Calculated properties

formula & space group & case & method & calculated band gap [eV] \\
\hline
Ge2SeTe & R3m & +2% biaxial strain in the (0001) plane & HSE & 0.81 \\